PBEsol predicts that a single Si vacancy on Ca-terminated CaSi(110) (CrB type) (ideal cut, lowest-energy termination) (remark: the same calculation in r2SCAN missed its lab check on pure metals' adatoms; its lowest form is Ca vacancy plus Ca on Si's site; may not be converged with the cell's size; uses lower magnetic states in which it wasn't relaxed; this ideal face wouldn't be stable in equilibrium) has a migration barrier parallel to [001] of 0.90 eV, an activation energy for diffusion along [001] (formation + migration), stoichiometric crystal at 300 °C of 1.50 eV and a saddle-point energy for hopping along [001], referenced to the unreconstructed defect of 0.69 eV.